crystal; space group; case; method; remark; result
rhombohedral CaMnSi₂O₆; R3̄; -1% uniaxial strain along [11-20]; SevenNet-l3i5 (machine-learned potential); without LO-TO splitting; top optical phonon 1064 cm-1
rhombohedral La₂Rh; R3̄m; -; PET-OMat-S (machine-learned potential); -; "elastic constant C44 15.01 GPa; Poisson's ratio (Hill average) 0.279; longitudinal speed of sound in a polycrystal 2.298 km/s; transverse speed of sound in a polycrystal 1.272 km/s; elastic Debye temperature 132.0 K"